First-principles data

Within r2SCAN molecular dynamics, the Hf recoil in HfO$_{2}$ (hafnium dioxide) (monoclinic baddeleyite, a < b < c, β = 99°, bonded to 7 O, 192-atom supercell at 0 K, recoil about 3° off a bond axis, pointing away from that neighbour, 16° from pointing at a bonded neighbour, 68° from the c axis, impact parameter 0.6 Å to the O atom 2.1 Å ahead, single trajectory at 61.6 eV recoil energy) is found to have a number of vacant Hf sites left of 1, a number of vacant O sites left of 0.00, a number of atoms left out of place (interstitial, shifted or on another element's site) of 1, a number of atoms that took a like atom's site of 2 and a final distance of the struck atom from its site of 4.6 Å.